Simulation summary

rhombohedral ScInGaAlSe6 (space group R3, rhombohedral) by MS2 (remark: doubtful: it includes the strain energy of another functional's geometry) → mixing enthalpy with respect to R3 In2GaAlSe6 and R3 Sc2GaAlSe6 -0.368 meV/atom